Calculated properties

Within ωB97M-V/SMD//B3LYP-D4, the first intermediate in the aqueous cleavage of the Ti-O bond of Ti(OSiH3)2(OH)-OSiH3 (a cluster model of a silicate of Ti) by HF with H3O⁺ (3 further explicit waters, etchant at 1 mol/L, its parts already together, a path on which the metal first binds the new group; at this point: with the bond whole and a new group other than water on the metal) is found to have a WBI(Ti–O_leaving) of 0.56, an intrinsic atomic orbital (IAO) charge on the Ti center of 1.51 e, an IAO-derived partial atomic charge on the O being displaced of -0.93 e and a Wiberg bond order (WBO) of the new titanium–fluorine bond of 0.71.